CaPd2GeSi in I4mm
functional: PBEsol+DMFT
largest lasting moment of a d shell in the paramagnet: 0.015 μB
largest instantaneous moment of a d shell: 0.712 μB
mass enhancement of the quasiparticles: 1.011

InCrFBrCl in Pmmm, SL with (m, n) = (1, 1)
functional: DFT-r2SCAN
density: 4.484 g/cm³
mean distance to the nearest neighbour: 2.506 Å
lattice constant a: 3.960 Å
lattice constant b: 5.184 Å
lattice constant c: 5.434 Å
mean distance from Br to its 2 nearest neighbours: 2.717 Å

YNi2SiGe in P4/nmm, SL with (m, n) = (1, 1)
functional: MACE-MPA-0 (machine-learned potential)
volume: 15.5 Å³ per atom

Mg2TiNb2In in Amm2, SL with (m, n) = (1, 1)
functional: v2-sregTM
calculated band gap: 0.00 eV

Zr3Ti3CN2 in P31m, 1 + 1 superlattice
functional: DFT-HSE06
density of states within about 0.4 eV of the Fermi level: 0.463 states/eV per atom
spin polarisation near the Fermi level: 3.73 %
largest spin moment on one atom: 0.230 μB

TiCrMn in I4mm
functional: PET-OMat-S (machine-learned potential)
volume: 12.7 Å³ per atom

Ni2ZnHgGa2 in Pmmm, SL with (m, n) = (1, 1)
functional: DFT-r2SCAN
reflectance at 589 nm: 38.30 %
refractive index at 589 nm: 2.335
extinction coefficient at 589 nm: 2.004
refractive index at 193 nm: 1.010
extinction coefficient at 193 nm: 1.997

Ti2MgZnGa2 in P-6m2, SL with (m, n) = (1, 1)
functional: SOGGA
calculated band gap: 0.00 eV

Ti2Pd3Pt3 in R-3m, 1 + 1 superlattice
functional: MS-B86bl
remark: doubtful: it includes the strain energy of another functional's geometry
energy of formation: -0.85 eV per atom

TaTiNbMo3 in P2/c, SL with (m, n) = (2, 2)
functional: DFT-r2SCAN
density of states within about 0.4 eV of the Fermi level: 0.946 states/eV per atom

ordered Zr1.5Ti1.5Sn in P-6m2, SL with (m, n) = (1, 1)
functional: DFT-r2SCAN
density: 6.720 g/cm³
mean distance to the nearest neighbour: 3.040 Å
lattice constant a: 6.130 Å
lattice constant c: 4.971 Å
mean distance from Ti to its 12 nearest neighbours: 3.057 Å
mean distance from Zr to its 12 nearest neighbours: 3.060 Å

Ba4SeSTe2 in Pmm2
functional: DFT-PBEsol
volume: 37.7 Å³ per atom